DFT results

compound & symmetry & system & method & remark & result \\
\hline
Si(110), with one H on each top Si atom & - & F atom (bonded to Si of the surface; accepting an H bond from N) of reacted NF3 (split into F2HN (with H from the slab, with no bond to the surface) and F (on Si)), coverage 0.80 per nm² & PBEsol ΔSCF on r²SCAN+rVV10 geometries & not checked against measurements; other products may be lower & ΔBE(F 1s) vs. F bonded to N in NF$_3$(g) -4.40 eV \\
bare Rh(111) surface & - & F atom (in F5W; bonded to W; F-W 1.85 Å; one of 2 alike) of the adsorbed product of the step WF6 → WF5* + F*, at a coverage of 1.01/nm² & PBEsol ΔSCF on r²SCAN+rVV10 geometries & not checked against measurements; the product may have lower forms & F 1s BE shift (after adding the work function of the surface without adsorbates, reference: F attached to W in WF$_6$ vapor) -3.63 eV \\
Ge(100)-(2×1), with one H on each dimer atom & - & F atom (bonded to Ge of the surface) of reacted NF3 (split into F2N (on Ge) and F (on Ge)), coverage 0.78 per nm² & r²SCAN ΔSCF on r²SCAN+rVV10 geometries & not checked against measurements; other products may be lower & ΔBE(F 1s) vs. F bonded to N in NF$_3$(g) -5.89 eV; initial-state contribution to the F 1s core-level shift relative to F bonded to N in gas-phase NF$_3$ -3.17 eV; electronic relaxation part of the fluorine 1s XPS shift, referenced to F attached to N in NF$_3$ vapour -2.72 eV \\
fluorinated monoclinic HfO2(001), with 7.6 bridging F per nm² & - & F atom (bonded to C, and to Hf of the surface) of intact adsorbed CF4, coverage 0.95 per nm² & r²SCAN ΔSCF on r²SCAN+rVV10 geometries & not checked against measurements; one of several forms of this termination; the surface is metastable, as it has a lower form & ΔBE(F 1s) vs. F bonded to C in CF$_4$(g) -0.52 eV; initial-state contribution to the F 1s core-level shift relative to F bonded to C in gas-phase CF$_4$ 1.12 eV; electronic relaxation part of the fluorine 1s XPS shift, referenced to F attached to C in CF$_4$ vapour -1.64 eV \\
bare Cu(111) surface & - & F atom (bonded to Si; one of 2 alike) of intact adsorbed SiF2, at a coverage of 1.14/nm² & RPBE ΔSCF on r²SCAN+rVV10 geometries & not checked against measurements & F 1s BE shift (after adding the work function of the surface without adsorbates, reference: F attached to Si in SiF$_2$ vapor) -2.97 eV \\
monoclinic ZrO$_2$ & P2$_1$/c & $\mathrm{F_{O}}$-$\mathrm{Sc_{Zr}}$ complex, charge 0, on the O site with 3 Zr at 2.05 to 2.16 Å, atom: F with 2 Zr at 2.16 to 2.28 Å, 1 Sc at 2.18 Å and 4 O at 2.53 to 2.77 Å, part of the defect & HSE06 ΔSCF on r²SCAN geometries & such values missed their lab check, which had only other elements & ΔE$_B$(F 1s) relative to F_O (q = +1) -0.48 eV \\
Si$_{0.5}$Ge$_{0.5}$(100) with Si–OH and Ge–H on every dimer, alternating sides along the dimer row & - & F atom (bonded to Si of the surface; F-surface Si 1.61 Å; one of 2 alike) of reacted ClF3 (split into Cl (on Si) and 3 × F (on Si)), at a coverage of 0.82/nm² & HSE06 ΔSCF on r²SCAN+rVV10 geometries & not checked against measurements; one random arrangement of the alloy; other products may be lower & E$_B$(F 1s) minus mean E$_B$ of the 3 F bonded to Cl in gaseous ClF$_3$ -3.73 eV \\
GaN & - & $\mathrm{F_{N}}$-$\mathrm{In_{Ga}}$ complex, charge +2, atom: F with 3 Ga at 2.17 to 2.26 Å and 1 In at 2.27 Å, part of the defect & r²SCAN ΔSCF & such values missed their lab check, which had only other elements & ΔE$_B$(F 1s) relative to F_N (q = +2) 0.15 eV; initial-state component of the F 1s XPS chemical shift, referenced to fluorine substituting for nitrogen in the +2 charge state 0.12 eV; final-state contribution to the F 1s core-level shift relative to F on the N site in charge state +2 0.03 eV \\
bare rutile SnO2(110) & - & F atom (bonded to Sn of the surface) of reacted MoF6 (split into F5Mo (on O and Sn) and F (on Sn)), coverage 0.78 per nm² & HSE06 ΔSCF on r²SCAN+rVV10 geometries & not checked against measurements; other products may be lower & ΔBE(F 1s) vs. F bonded to Mo in MoF$_6$(g) -3.48 eV \\
bare w-ZnO(10$\bar{1}$0) & - & F atom (bonded to 2 Zn of the surface) of reacted NF3 (split into FN (on O) and 2 × F (on Zn)), at a coverage of 0.75/nm² & HSE06 ΔSCF on r²SCAN+rVV10 geometries & not checked against measurements; other products may be lower & ΔBE(F 1s) vs. F bonded to N in NF$_3$(g) -5.97 eV \\
4H-SiC & P63mc & Ga on Si's site next to interstitial F, 4H polytype, charge 0, on the Si site with 4 C at 1.89 to 1.90 Å, atom: F with 1 C at 1.47 Å and 1 Ga at 1.83 Å, part of the defect & HSE06 ΔSCF on r²SCAN geometries & such values missed their lab check, which had only other elements & ΔE$_B$(F 1s) relative to F_C (q = +1) -0.73 eV \\
bare β-Si$_3$N$_4$ (0001) surface & - & F atom (in F3W; bonded to W; one of 2 alike) of the adsorbed product of the step WF5* → WF4* + F* (earlier: WF6 dissociates at its bond to F), at a coverage of 0.67/nm² & r²SCAN ΔSCF on r²SCAN+rVV10 geometries & not checked against measurements; the surface is metastable, as it has a lower form; the product may have lower forms; less sure, as electrons probably drifted into a level that the hole pulls down & ΔBE(F 1s) vs. F bonded to W in WF$_6$(g) -3.64 eV; electronic relaxation part of the fluorine 1s XPS shift, referenced to F attached to W in WF$_6$ vapour -1.80 eV \\
bare C54-TiSi2(001) & - & F atom (in C4F3; bonded to C; one of 3 alike) of reacted hexafluorobutadiene (split into C4F3 (on Si and Ti) and 3 × F (on Ti)), coverage 0.64 per nm² & r²SCAN ΔSCF on r²SCAN+rVV10 geometries & not checked against measurements; the thin slab distorts; the surface is metastable, as it has a lower form; other products may be lower & ΔE$_B$(F 1s) + Φ(adsorbate-free surface), relative to the average over 6 F bonded to C in gaseous C$_4$F$_6$ -4.51 eV; initial-state part of the F 1s shift (relative to F bonded to C in gaseous C4F6, a mean over 6 such atoms, after adding the adsorbate-free surface's work function) -1.59 eV; final-state (screening) part of the F 1s shift (relative to F bonded to C in gaseous C4F6, a mean over 6 such atoms, after adding the adsorbate-free surface's work function) -2.92 eV \\
clean RuAl(110) slab & - & F atom (bonded to Ta, and to Al of the surface) of intact adsorbed TaF5, at a coverage of 1.00/nm² & r²SCAN ΔSCF on r²SCAN+rVV10 geometries & not checked against measurements & ΔE$_B$(F 1s) + Φ(adsorbate-free surface), relative to the average over 5 F bonded to Ta in gaseous TaF$_5$ -3.63 eV; initial-state part of the F 1s shift (relative to F bonded to Ta in gaseous TaF5, a mean over 5 such atoms, after adding the adsorbate-free surface's work function) -0.89 eV; final-state (screening) part of the F 1s shift (relative to F bonded to Ta in gaseous TaF5, a mean over 5 such atoms, after adding the adsorbate-free surface's work function) -2.74 eV \\
fluorinated bixbyite In2O3(111), with 3.4 bridging F per nm² & - & F atom (in F5Mo; bonded to Mo, and to In of the surface; F-Mo 1.95 Å, F-surface In 2.23 Å) of reacted MoF6 (split into F5MoO (with O from the slab, on In) and F (on In)), coverage 0.56 per nm² & HSE06 ΔSCF on r²SCAN+rVV10 geometries & not checked against measurements; other products may be lower & ΔBE(F 1s) vs. F bonded to Mo in MoF$_6$(g) -1.90 eV \\
cubic Sc$_2$O$_3$ & - & $\mathrm{Al_{Sc}}$-$\mathrm{F_{O}}$ complex, charge -1, on the Sc site with 6 O at 2.12 Å, atom: F with 1 Al at 1.94 Å, 3 Sc at 2.19 to 2.32 Å and 1 O at 2.49 Å, part of the defect & PBEsol ΔSCF on r²SCAN geometries & such values missed their lab check, which had only other elements & ΔE$_B$(F 1s) relative to F_O (q = +1) -0.63 eV \\
bare bixbyite Y2O3(111) & - & F atom (in C5HF6O2; bonded to C, and to Y of the surface) of reacted hexafluoroacetylacetone (enol) (split into C5HF6O2 (on Y) and H (on O)), coverage 0.52 per nm² & PBEsol ΔSCF on r²SCAN+rVV10 geometries & not checked against measurements; other products may be lower & F 1s chemical shift relative to F bonded to C in gas-phase Hhfac, mean over 3 alike atoms -0.91 eV \\
cubic CaF$_2$ & - & $\mathrm{Va_{F}}$-$\mathrm{Va_{F}}$ complex, charge 0, atom: F with 4 Ca at 2.33 to 2.41 Å, 2.6 Å from the defect & PBEsol ΔSCF on r²SCAN geometries & such values missed their lab check, which had only other elements; less sure, as charge may have moved towards the hole & binding-energy shift of the F 1s photoemission peak from its position in the defect-free material -0.24 eV \\
bare W(110) surface & - & F atom (in F4W; bonded to W) of the adsorbed product of the step WF5* → WF4* + F* (earlier: WF6 dissociates at its bond to F), at a coverage of 0.88/nm² & PBEsol ΔSCF on r²SCAN+rVV10 geometries & not checked against measurements; the product may have lower forms & F 1s BE shift (after adding the work function of the surface without adsorbates, reference: F attached to W in WF$_6$ vapor) -3.75 eV \\
Ir(111), with a quarter layer of O in fcc hollows (2×2) & - & F atom (bonded to Ir of the surface) of reacted hexafluorobutadiene (split into F (on Ir) and C4F5 (on Ir and O)), coverage 0.98 per nm² & PBEsol ΔSCF on r²SCAN+rVV10 geometries & not checked against measurements; other products may be lower & E$_B$(F 1s) plus adsorbate-free surface work function, minus E$_B$ of F bonded to C in gaseous C$_4$F$_6$ (F–C 1.31 Å) -6.75 eV \\
pristine anatase TiO$_2$(101) & - & F atom (bonded to Ti of the surface; F-surface Ti 1.81 Å) of reacted NF3 (split into NO (with O from the slab, with no bond to the surface) and 3 × F (on Ti)), at a coverage of 0.86/nm² & r²SCAN ΔSCF on r²SCAN+rVV10 geometries & not checked against measurements; other products may be lower & ΔBE(F 1s) vs. F bonded to N in NF$_3$(g) -5.30 eV; initial-state contribution to the F 1s core-level shift relative to F bonded to N in gas-phase NF$_3$ -2.87 eV; electronic relaxation part of the fluorine 1s XPS shift, referenced to F attached to N in NF$_3$ vapour -2.43 eV \\
TiN(111), with a full layer of NH in the places of the next N & - & F atom (in F5W; bonded to W; accepting 2 H bonds from N; one of 4 alike) of the adsorbed product of the step N-H* + WF6 → N-WF5* + HF, coverage 1.08 per nm² & r²SCAN ΔSCF on r²SCAN+rVV10 geometries & not checked against measurements; an idealized termination; the product may have lower forms & F 1s BE shift (after adding the work function of the surface without adsorbates, reference: F attached to W in WF$_6$ vapor) -6.03 eV; F 1s BE shift, initial-state part (adsorbate-free surface WF added, reference: F bonded to W in gas-phase WF$_6$) -3.36 eV; F 1s BE shift due to final-state effects, referenced to F bound to W in WF$_6$ vapor (WF of the adsorbate-free surface added to the BE) -2.67 eV \\
bare Al(111) & - & F atom (bonded to Al of the surface; one of 2 alike) of reacted hexafluorobutadiene (split into 2 × F (on Al) and C4F4 (on Al)), coverage 0.91 per nm² & r²SCAN ΔSCF on r²SCAN+rVV10 geometries & not checked against measurements; other products may be lower & E$_B$(F 1s) plus adsorbate-free surface work function, minus E$_B$ of F bonded to C in gaseous C$_4$F$_6$ (F–C 1.31 Å) -7.09 eV; initial-state part of the F 1s shift (relative to F bonded to C in gaseous C4F6, F-C 1.31 Å, after adding the adsorbate-free surface's work function) -4.30 eV; final-state (screening) part of the F 1s shift (relative to F bonded to C in gaseous C4F6, F-C 1.31 Å, after adding the adsorbate-free surface's work function) -2.79 eV \\
gaseous phosphorus pentafluoride (PF5) & - & F atom (bonded to P; F-P 1.54 Å; one of 3 alike), one molecule in free space & all-electron r²SCAN ΔSCF on r²SCAN+rVV10 geometries & - & ΔBE(F 1s) vs. F bonded to H in HF(g) 0.93 eV \\
AlN(0001) with 0.75 ML NH$_2$ and 0.25 ML NH$_3$ together capping every top Al atom & - & F atom (in C4HF5; bonded to C; F-C 1.39 Å; one of 3 alike) of reacted hexafluorobutadiene (split into C4HF5 (with H from the slab, on N) and F (with no bond to the surface)), at a coverage of 1.00/nm² & HSE06 ΔSCF on r²SCAN+rVV10 geometries & not checked against measurements; the slab has an unscreened polarization field; other products may be lower & E$_B$(F 1s) minus mean E$_B$ of the 6 F bonded to C in gaseous C$_4$F$_6$ -4.34 eV \\
hydroxyl-terminated α-Al$_2$O$_3$(0001) at a bridging OH coverage of 15.3 nm⁻² & - & F atom (bonded to P; accepting 2 H bonds from O; one of 4 alike) of intact adsorbed PF5, at a coverage of 0.73/nm² & PBEsol ΔSCF on r²SCAN+rVV10 geometries & not checked against measurements; at best metastable, as a reacted form is lower; a bond of the surface opens & E$_B$(F 1s) minus mean E$_B$ of the 5 F bonded to P in gaseous PF$_5$ -3.92 eV \\
bare Mo(110) & - & F atom (bonded to 3 Mo of the surface; one of 4 alike) of reacted SF4 (split into S (on Mo) and 4 × F (on Mo)), coverage 0.89 per nm² & PBEsol ΔSCF on r²SCAN+rVV10 geometries & not checked against measurements; other products may be lower & ΔE$_B$(F 1s) + Φ(adsorbate-free surface), relative to the average over 4 F bonded to S in gaseous SF$_4$ -4.37 eV \\
gaseous silicon difluoride (SiF2) & - & F atom (bonded to Si; one of 2 alike), one molecule in free space & all-electron r²SCAN ΔSCF on r²SCAN+rVV10 geometries & - & ΔBE(F 1s) vs. F bonded to H in HF(g) -1.09 eV \\
clean MgO(100) slab & - & F atom (bonded to C; F-C 1.31 Å; one of 2 alike) of intact adsorbed hexafluorobutadiene, at a coverage of 0.71/nm² & r²SCAN ΔSCF on r²SCAN+rVV10 geometries & not checked against measurements; at best metastable, as a reacted form is lower & F 1s chemical shift referenced to F bonded to C in gas-phase C$_4$F$_6$ (F–C 1.31 Å) -2.00 eV; initial-state part of the F 1s shift (relative to F bonded to C in gaseous C4F6, F-C 1.31 Å) -1.26 eV; final-state (screening) part of the F 1s shift (relative to F bonded to C in gaseous C4F6, F-C 1.31 Å) -0.74 eV \\
α-cristobalite SiO$_2$ (101) with a trimethylsiloxy grafting density of 2.4 nm⁻² and a surface OH density of 2.4 nm⁻² & - & F atom (in C4F6; bonded to C; F-C 1.31 Å; one of 3 alike) of reacted hexafluorobutadiene (turned into C5H3F6 (with CH3 from the slab, on Si)), at a coverage of 0.61/nm² & PBEsol ΔSCF on r²SCAN+rVV10 geometries & not checked against measurements; one of several forms of this termination; other products may be lower & E$_B$(F 1s) minus mean E$_B$ of the 6 F bonded to C in gaseous C$_4$F$_6$ -1.37 eV \\
bare Ru(0001) surface & - & F atom (bonded to Ta, and to Ru of the surface; one of 3 alike) of intact adsorbed TaF5, at a coverage of 0.99/nm² & r²SCAN ΔSCF on r²SCAN+rVV10 geometries & not checked against measurements & ΔE$_B$(F 1s) + Φ(adsorbate-free surface), relative to the average over 5 F bonded to Ta in gaseous TaF$_5$ -3.62 eV; initial-state part of the F 1s shift (relative to F bonded to Ta in gaseous TaF5, a mean over 5 such atoms, after adding the adsorbate-free surface's work function) -0.56 eV; final-state (screening) part of the F 1s shift (relative to F bonded to Ta in gaseous TaF5, a mean over 5 such atoms, after adding the adsorbate-free surface's work function) -3.06 eV \\
hafnon (HfSiO$_4$) & - & $\mathrm{F_{O}}$-$\mathrm{Va_{O}}$ complex, charge -1, atom: F with 2 Hf at 2.06 to 2.21 Å, 1 O at 2.38 Å and 1 Si at 2.59 Å, part of the defect & PBEsol ΔSCF on r²SCAN geometries & such values missed their lab check, which had only other elements & ΔE$_B$(F 1s) relative to F_O (q = +1) -3.42 eV \\